1. ZrC(100)/1L α-In2Se3 (octahedral In down) junction: r2SCAN+rVV10 unrelaxed separation energy per unit area 0.624 J/m^2, interlayer distance 2.965 Å, contact work function 4.067 eV, ΔE_vac on adding the sheet -0.301 eV
2. Cr(110)/1L h-BN junction: r2SCAN+rVV10 unrelaxed separation energy per unit area 0.853 J/m^2, interlayer distance 2.209 Å, contact work function 4.947 eV, ΔE_vac on adding the sheet -1.588 eV
3. HfTe2/1L GeSe junction: r2SCAN+rVV10 unrelaxed separation energy per unit area 0.305 J/m^2, interlayer distance 3.436 Å, contact work function 4.866 eV, ΔE_vac on adding the sheet 0.008 eV
4. monolayer GeS on NiSi2(110): r2SCAN+rVV10 unrelaxed separation energy per unit area 0.568 J/m^2, interlayer distance 2.835 Å, contact work function 4.911 eV, ΔE_vac on adding the sheet -0.437 eV
5. monolayer HfS2 on MoSi2(110): r2SCAN+rVV10 unrelaxed separation energy per unit area 0.767 J/m^2, interlayer distance 2.794 Å, contact work function 4.169 eV, ΔE_vac on adding the sheet 0.882 eV
6. Ni(111)/1L BiOI junction: r2SCAN+rVV10 unrelaxed separation energy per unit area 0.701 J/m^2, interlayer distance 2.513 Å, contact work function 4.941 eV, ΔE_vac on adding the sheet -0.759 eV